crystal	space group	method	remark	E_mix (ref. K₂MgZrS₄ and K₂MgZrSe₄, both P2/m) [meV atom⁻¹]
K₂MgZrSe₂S₂	P2/m	PBEsol0	doubtful: it includes the strain energy of another functional's geometry	2.782
K₂MgZrSeS₃	Pm	SCAN	doubtful: it includes the strain energy of another functional's geometry	2.017